Computed values

compound, space group, system, theory, remark, result
ZnGa2GeO6, P-3m1, -, DFT (LDA), -, lowest q = 0 optical phonon frequency ν_opt (minus sign if imaginary) 50.72 cm^-1
L10 NiFe, P4/mmm, +0.5% biaxial strain in the (110) plane, SevenNet-l3i5 (machine-learned potential), -, lowest q = 0 optical phonon frequency ν_opt (minus sign if imaginary) 179.2 cm^-1
tetragonal Ti₂CuIn, P4/mmm, -, DFT (PBEsol), -, lowest q = 0 optical phonon frequency ν_opt (minus sign if imaginary) 105.4 cm^-1
rhombohedral NbMoCN, R3m, at 2.5 GPa, PET-OMAD-S (machine-learned potential), -, lowest q = 0 optical phonon frequency ν_opt (minus sign if imaginary) 177.1 cm^-1
TaNbPd4, Pmmm, -, DFT (PBEsol), -, lowest q = 0 optical phonon frequency ν_opt (minus sign if imaginary) 81.76 cm^-1; total EPC strength λ 0.379; electron mean free path (EMFP) at room temperature 7.896 nm
cubic MnAu₂Ga, Fm3̄m, "+2.4% uniaxial strain along [110], other dimensions held", DFT (PBEsol), -, lowest q = 0 optical phonon frequency ν_opt (minus sign if imaginary) 73.50 cm^-1
rhombohedral SrSb₂SnO₆, R3, +3% uniaxial strain along [0001], DFT (r2SCAN), doubtful, lowest q = 0 optical phonon frequency ν_opt (minus sign if imaginary) 54.31 cm^-1; direction-averaged optical dielectric constant 3.487; orientationally averaged refractive index in the long-wavelength limit 1.867; birefringence (ne − no) -0.034
tetragonal FeO, P4₂/mmc, -, hybrid DFT (HSE06), not the ground state; doubtful: it relaxed to a cell whose proportions differ from the given one's by over 8%, lowest q = 0 optical phonon frequency ν_opt (minus sign if imaginary) 162.8 cm^-1
monoclinic CsAlSe₃, Cc, -, DFT (PBEsol), -, lowest q = 0 optical phonon frequency ν_opt (minus sign if imaginary) 21.27 cm^-1; direction-averaged optical dielectric constant 4.641; orientationally averaged refractive index in the long-wavelength limit 2.154
tetragonal CaPdNiP₂, I4̄m2, +2.4% uniaxial strain along [001], hybrid DFT (HSE06), -, lowest q = 0 optical phonon frequency ν_opt (minus sign if imaginary) 87.03 cm^-1
tetragonal Hf₄IrAu, P4/mmm, +2% uniaxial strain along [001], DFT (PBEsol), -, lowest q = 0 optical phonon frequency ν_opt (minus sign if imaginary) 64.25 cm^-1
CaAuF5, P-1, "+1% biaxial strain in the (001) plane, other dimensions held", DFT (r2SCAN), -, lowest q = 0 optical phonon frequency ν_opt (minus sign if imaginary) 73.81 cm^-1; direction-averaged optical dielectric constant 2.245; orientationally averaged refractive index in the long-wavelength limit 1.498
trigonal Ge₁₁C, P3m1, -, DFT (PBEsol), -, lowest q = 0 optical phonon frequency ν_opt (minus sign if imaginary) 39.65 cm^-1
cubic ordered ScAl₀.₅In₀.₅, Fm3̄m, on the lattice of Sc2ZnIn, SevenNet-0 (machine-learned potential), -, lowest q = 0 optical phonon frequency ν_opt (minus sign if imaginary) 113.1 cm^-1
orthorhombic Al₂B₄N₃P₃, C222, -, PET-OMat-S (machine-learned potential), -, "lowest q = 0 optical phonon frequency ν_opt (minus sign if imaginary) 175.7 cm^-1; isotropic average of the lattice thermal conductivity tensor at room temperature 25.68 W/m·K; κl,avg (300 K, no isotope scattering) 25.94 W/m·K"
monoclinic Sr₂P₂O₇, C2/m, +1.12% shear strain between [001] and [010], r2SCAN+D4, -, lowest q = 0 optical phonon frequency ν_opt (minus sign if imaginary) 43.91 cm^-1; direction-averaged optical dielectric constant 2.575; orientationally averaged refractive index in the long-wavelength limit 1.605
cubic ZrNiCuAl, F4̄3m, -, SOGGA11, -, lowest q = 0 optical phonon frequency ν_opt (minus sign if imaginary) 112.9 cm^-1
rhombohedral Al₇As₂Sb₅, R3m, -, DFT (r2SCAN), -, "lowest q = 0 optical phonon frequency ν_opt (minus sign if imaginary) 33.03 cm^-1; isotropic average of the lattice thermal conductivity tensor at room temperature 34.53 W/m·K; κL perpendicular to c at room temperature 37.84 W/m·K; c-axis κ_lat at room temperature 27.91 W/m·K; κl,avg (300 K, no isotope scattering) 35.41 W/m·K"
cubic Ag₃VTe₄, P4̄3m, -, PET-OMat-S (machine-learned potential), -, lowest q = 0 optical phonon frequency ν_opt (minus sign if imaginary) 36.68 cm^-1
monoclinic RbSiH₂, C2, +1% biaxial strain in the (100) plane, DFT (r2SCAN), -, lowest q = 0 optical phonon frequency ν_opt (minus sign if imaginary) 55.62 cm^-1; direction-averaged optical dielectric constant 3.159; orientationally averaged refractive index in the long-wavelength limit 1.777
monoclinic ordered V₅In₀.₅Ga₀.₅, C2/m, -2% biaxial strain in the (100) plane, PET-OMAD-S (machine-learned potential), -, lowest q = 0 optical phonon frequency ν_opt (minus sign if imaginary) 84.57 cm^-1
tetragonal AuZn₂AlTe₄, I4̄2m, -, PET-OMat-S (machine-learned potential), -, "lowest q = 0 optical phonon frequency ν_opt (minus sign if imaginary) 28.42 cm^-1; isotropic average of the lattice thermal conductivity tensor at room temperature 1.003 W/m·K; κL perpendicular to c at room temperature 1.080 W/m·K; c-axis κ_lat at room temperature 0.847 W/m·K; κl,avg (300 K, no isotope scattering) 1.011 W/m·K"
hexagonal AlS, P6₃/mmc, -, DFT (LDA), -, lowest q = 0 optical phonon frequency ν_opt (minus sign if imaginary) 26.92 cm^-1
tetragonal Hf₂ZrCuN, P4/mmm, -, DFT (PBEsol), -, lowest q = 0 optical phonon frequency ν_opt (minus sign if imaginary) 86.76 cm^-1